First-principles data

surface-fluorinated β-Ga2O3(010), 11.6 F nm⁻², ligand transfer F* + B(NMe2)3 → NMe2* + BF(NMe2)2, which hands NMe2 to a top Ga atom (originally bonded to 3 F and 2 O), 1.37 nm² surface cell
functional: r2SCAN+rVV10
remark: the surface is metastable, as it has a lower form
length of the new N-Ga bond in the product: 2.06 Å

hydroxylated monoclinic ZrO2(-111), with 4.5 bridging OH per nm², C atom (bonded to H, 2 C and Pt, and to Zr of the surface) of intact adsorbed Pt(MeCp)Me3, coverage 0.75 per nm²
functional: r2SCAN ΔSCF on r2SCAN+rVV10 geometries
remark: not checked against measurements
core-level C 1s binding-energy shift (relative to C bonded to H, 2 C and Pt in gaseous Pt(MeCp)Me3, 1.41, 1.43 and 2.33 Å from its heavy neighbours): -1.07 eV
initial-state part of the C 1s shift (relative to C bonded to H, 2 C and Pt in gaseous Pt(MeCp)Me3, 1.41, 1.43 and 2.33 Å from its heavy neighbours): 0.01 eV
final-state (screening) part of the C 1s shift (relative to C bonded to H, 2 C and Pt in gaseous Pt(MeCp)Me3, 1.41, 1.43 and 2.33 Å from its heavy neighbours): -1.08 eV

prereaction complex for the insertion MoOCl4(g) + GeH2(g) → MoO(GeH2Cl)Cl3(g), in the singlet electronic state
functional: ωB97X-D3(BJ)
Mo-Cl distance (bond that the reaction breaks): 2.43 Å
Mo-Cl Mayer bond order (bond that the reaction breaks): 0.73
Mo-Ge distance (bond that the reaction forms): 3.22 Å
Mo-Ge Mayer bond order (bond that the reaction forms): 0.25
Ge-Cl distance (bond that the reaction forms): 2.44 Å
Ge-Cl Mayer bond order (bond that the reaction forms): 0.45

InGaZnO4 (P2/m), Al on Ga's site next to a vacancy of Zn, with its cations ordered, net spin 1 μB at charge +1 and 0 μB at charge 0
functional: HSE
remark: one charge is never the lowest (negative U)
mass-weighted displacement ΔQ between the charge states (+1/0): 3.23 amu^½ Å
largest displacement of an atom between the charge states (+1/0): 0.28 Å

a bilayer of GaSe-type GaInS2 (S-Ga-In-S from the bottom) on SnSe2 midway between AbC AbbA and AbC BccB stacking, sites lettered from the bottom, anions in capitals, strained to a common lattice
functional: rev-vdW-DF2
remark: not checked against measurements; sensitive to the choice of valence shells
energy relative to AbC AbbA stacking: 20.38 meV per unit cell
interlayer spacing between the facing atomic planes: 3.176 Å

θ-Al2O3 (C2/m), Ga on Al's site next to a vacancy of Al, charge -2, spin 1/2, on the Al site with 4 O at a mean 1.77 Å and the Al site with 4 O at a mean 1.77 Å, about C1 symmetry, nucleus: Ga with 4 O at 1.82 to 1.88 Å, part of the defect, 6.04 Å from the atom with the most spin
functional: PBEsol on HSE06 geometries
quadrupole coupling eQVzz/h of ⁶⁹Ga: 19.6 MHz
net spin on the atom (in its Voronoi cell): 0.000 electrons

intact Hf-O bond near the interface of m-HfO2(001) on amorphous SiO2, 0.1 Å into the monoclinic HfO2 from interface 2, total charge 0, reaction: among the atoms of Hf-O + H2, a step that breaks Si-O and H-H and forms Si-H, Si-O and O-H
functional: r²SCAN
remark: one path at one site in one model; a more direct path may be much lower; not checked against measurements
energy of the transition state relative to the neutral site alone and H2 in the gas: 2.21 eV

Ta_Al substitution at the Σ5 (310)[001] STGB in Cu3Au-type Al3Sc, solute coverage 1.89 atoms/nm²
functional: r2SCAN + Landauer transport
remark: this method missed its lab check on pure metals' clean boundaries; may not be converged
specific resistance added to the clean boundary's: 0.050 fΩ m²
specific resistance: 1.84 fΩ m²
mean electron reflection probability: 51.6 %
Landauer conductance per area: 0.2801 ×10¹⁵ S/m²

hexagonal Co (cobalt) (P63/mmc, No. 194), freestanding (11-20) thin film (t = 1.1 nm), 9-layer slab at 300 K, current in the [0001] direction
functional: RPBE on rescaled PBEsol geometries
remark: not checked against measurements; a lower magnetic state may have been missed
ballistic conductance per width: 14.9 G₀/nm
ballistic conductance per cross-sectional area: 1.02 ×10¹⁵ S/m²
ratio to the bulk's ballistic conductance per area: 0.764
ratio to the bulk's conductivity (at the same constant relaxation time): 0.796
share of the ballistic conductance in the majority spin channel: 44 %

CuAu-I ordered In0.5Ga0.5As, Re dopant on a Ga site (Re_Ga), spin magnetic moments of 1 and 0 μB in charge states +1 and 0, respectively
functional: HSE
remark: such values missed their lab check
relaxation energy (charge +1, from the geometry of charge 0): 0.07 eV
Huang Rhys factor (charge +1, from the geometry of charge 0): 3.6
effective phonon energy (charge +1, along the +1/0 configuration coordinate): 18 meV
relaxation energy (charge 0, from the geometry of charge +1): 0.07 eV
Huang Rhys factor (charge 0, from the geometry of charge +1): 3.5
effective phonon energy (charge 0, along the +1/0 configuration coordinate): 19 meV

Ru_W–H_ad complex in free-standing monolayer 2H-WSe2
functional: rev-vdW-DF2
remark: the same atoms are lower as another defect; not checked against measurements
formation energy when neutral (from hcp Ru, H2 gas and bcc W): 2.64 eV

Si0.75Ge0.25(001) with a pseudomorphic Si overlayer, Si atom (bonded to 1 H at 1.70 Å and 4 Si at 2.35 to 2.54 Å; bonded to the added H; 0.9 Å into the Si from the interface) at interstitial H (charge -1; 1.9 Å into the Si from the interface) in a stack
functional: PBEsol ΔSCF on HSE06 geometries
remark: atoms' shifts narrowly missed their lab check; one small model of the interface; the frozen core made Si's shifts 12% too large in test molecules
core-level Si 2p binding-energy shift (relative to the same atom without the defect): -0.38 eV
initial-state part of the Si 2p shift (relative to the same atom without the defect): -0.40 eV
final-state (screening) part of the Si 2p shift (relative to the same atom without the defect): 0.02 eV

amorphous InGaO_x (In/Ga = 3/1), O atom (bonded to 4 In; 3.11 Å from the defect) at interstitial H (charge +1; as a hydroxyl; nearest metals In at 2.4 Å, In at 2.6 Å, In at 2.6 Å, In at 2.8 Å and In at 2.9 Å)
functional: LAK on r2SCAN geometries
remark: such values missed their lab check; a learned potential made the glass
quadrupole coupling C_Q of ¹⁷O: 1.68 MHz

orthorhombic TiSi (titanium monosilicide) (Pnma, No. 62), Os at an interstitial site (Os_i)
functional: r²SCAN
Bader charge of Os: -1.97 e
magnetic moment of Os: 0 μB
relaxation volume: 25.2 Å³
shortest Os-Si distance: 2.32 Å
shortest Os-Ti distance: 2.38 Å

2H-MoS2 (P63/mmc), Nb on Mo's site next to O on S's site, 2H polytype, at the measured lattice, charge -1, Cs symmetry, local vibrational mode: the 2nd highest of 4
functional: r²SCAN
remark: may lie within the host's longitudinal optical band
harmonic wavenumber: 491 cm-1

PtSSe-on-PtS2 bilayer, AbC BcA stacked, with the PtSSe layer ordered S-Pt-Se upward, sites labeled bottom to top, uppercase for anions and lowercase for cations, strained to the same lattice parameter
functional: DFT-LDA
remark: not checked against measurements
calculated band gap: 0.9 eV

bare Ir(111) surface, reaction OMe* → H2C=O* + H* (ligand's decomposition on a metal; following MeOH → OMe* + H), 1.02 nm² surface cell
functional: r2SCAN+rVV10
Bader charge of the reacting C atom at the transition state: 0.87 e
Bader charge of the reacting O atom at the transition state: -1.11 e
Bader charge of the reacting H atom at the transition state: -0.11 e

substitutional F at the O site in a-InGaZnO with In:Ga:Zn = 1:4:1, in place of an O atom that was bonded to Ga at 1.82 and 1.83 Å and Zn at 2.02 Å, Fermi level at the bottom of the conduction band, with 1/2 F2 and 1/2 O2 as references
functional: r²SCAN
remark: a learned potential made the glass; not checked against measurements; one site in one model; it settled at another place or with other bonds; includes a lasting rearrangement of the glass
formation energy (charge +1): -0.74 eV

InP (indium phosphide) (F-43m, No. 216), ordered Be-for-In substitution (1 per 8 In sites), electrically neutral F-43m cell of In7BeP8, shear loading along [11-2] on (111), fully relaxed apart from the imposed shear
functional: GGA-PBEsol
true shear stress (at 1.4% shear strain): 0.30 GPa
true shear stress (at 3.5% shear strain): 0.73 GPa
true shear stress (at 7% shear strain): 1.41 GPa
true shear stress (at 10.5% shear strain): 2.03 GPa
true shear stress (at 14% shear strain): 2.57 GPa
true shear stress (at 17.5% shear strain): 3.03 GPa

the aqueous oxidation of the Ge-H bond of GeH(SiH3)2-H (a cluster model of SiGe) by HO2⁻, 3 further explicit waters, etchant at 1 mol/L, one-step oxidation
functional: B3LYP-D4/C-PCM
remark: this method missed its lab check; ωB97M-V's barriers for Ge and SiGe are far above those from measured etch rates
Gibbs energy rise at 25 °C (between the two points that set ωB97M-V's barrier): 106.6 kJ/mol

alpha-antimony telluride, Au at an interstitial site (Au_i), μ_Au = 0 eV referenced to elemental Au
functional: r2SCAN+rVV10 with HSE06 band edges
remark: an unsure finite-size correction; a lower state may be missing; not checked against measurements
formation energy with Fermi level at valence band top (charge +1): 0.83 eV
formation energy with Fermi level at valence band top (charge -1): 1.43 eV
formation energy with Fermi level in mid gap: 1.04 eV

Ge4Se3S (P-1), interstitial Zn, an ordered alloy
functional: DD-RSH-CAM
remark: a lower state may be missing; this method missed its lab check
transition level above valence band (+2/0): 0.78 eV
transition level below conduction band (+2/0): 0.64 eV

tetragonal ordered AlSb0.5As0.5 (P-4m2, No. 115), Ag at an interstitial site (Ag_i), atomically ordered alloy
functional: HSE
distance from the Ag atom to its nearest neighbour, Al (charge +1): 2.72 Å

interstitial Ca in amorphous La2O3, E_F at midgap
functional: r2SCAN+rVV10 on r2SCAN geometries
remark: not checked against measurements; a learned potential made the glass
most stable charge state: 2 e